DFT results

compound; space group; case; theory; result
trigonal IrBaSiO6; P312; -; PBEsol+SOC; "N(E) within ~0.2 eV of E_F 0.459 states/eV per atom; maximum spin magnetic moment on a single atom 0.539 μ_B; largest orbital moment magnitude on any atom 0.123 μ_B"
orthorhombic HfZrSiGe; Pmmm; fixed ZrTiSiGe cell; r²SCAN; "N(E) within ~0.2 eV of E_F 0.377 states/eV per atom; average v_F 4.851 10⁵ m/s"
orthorhombic Cu2AlRh; Pmm2; -; r²SCAN+SOC; N(E) within ~0.2 eV of E_F 0.393 states/eV per atom
body-centered tetragonal indium; -; -; AM05; "N(E) within ~0.2 eV of E_F 0.415 states/eV per atom; average v_F 15.64 10⁵ m/s"